Computed values

* 5-cation-layer unsupported (101) slab of anatase TiO2 (space group I41/amd), pristine surface: r2SCAN+rVV10 (remark: not checked against measurements; the k-mesh can miss a band edge) electron affinity E_vac − E_C (bulk E_C, avg. of both faces) 5.19 eV
* the gas-phase dissociative ionization e⁻ + SnCl3(NH2) → SnCl3 + NH2⁺ + 2 e⁻: B2GP-PLYP-D3(BJ)//ωB97X-D3(BJ) (remark: not checked against measurements) E_th (thermochemical, 0 K) 14.06 eV
* electron-induced dipolar dissociation of gaseous AlH2(OH2) into H⁻ and AlH(OH2)⁺: B2GP-PLYP-D3(BJ)//ωB97X-D3(BJ) (remark: not checked against measurements) E_th (thermochemical, 0 K) 8.47 eV
* non-crystalline TiSi2O6, one H2 molecule: rev-vdW-DF2 on r2SCAN+rVV10 geometries (remark: not checked against measurements; a learned potential made the glass; in some cells counted from a lower form of the glass) median migration energy E_m of 5 model cells (deepest site to the peak of the lowest-barrier path across the glass) 0.56 eV